{"formula": "cubic VCrMnIr", "sg": "F-43m", "xc": "r2SCAN with spin–orbit coupling", "μ₀M_spin [T]": 0.63}
{"formula": "Cr2IrB2", "sg": "Pnnm", "xc": "r2SCAN", "net spin moment [μB per atom]": 0.00}
{"formula": "triclinic KAg2NpCl8", "sg": "P-1", "case": "237Np Mössbauer resonance", "xc": "r2SCAN", "δ(Np) relative to NpAl2 [mm/s]": -5}
{"formula": "tetragonal Ag5PdF8", "sg": "I-4", "xc": "r2SCAN", "elastic modulus c11 [GPa]": 106, "elastic modulus c12 [GPa]": 63.3, "elastic modulus c13 [GPa]": 56.8, "elastic modulus c33 [GPa]": 66.2, "elastic modulus c44 [GPa]": 2.7, "elastic modulus c66 [GPa]": 24.5}
{"formula": "orthorhombic PbS (lead sulphide)", "sg": "Cmcm", "xc": "r2SCAN+rVV10", "average net Bader charge per Pb atom [e]": 1.02, "average net Bader charge per S atom [e]": -1.02}
{"formula": "orthorhombic Nd2CuO4 (neodymium copper oxide)", "sg": "Cmce", "xc": "HSE06", "remark": "4f levels left out", "calculated band gap [eV]": 3.32}
{"formula": "Fe2GeS4", "sg": "Pnma", "xc": "HSE06", "calculated minimum direct band gap [eV]": 2.09, "experiment": "band gap = 1.36 eV (direct)"}
{"formula": "hexagonal Ta2Ni3Zn", "sg": "P6_3/mmc", "xc": "r2SCAN", "spectral extent of optical hyperbolicity [eV]": 0.00, "mean ε2 over 800–2500 nm (interband only, no Drude term)": 62}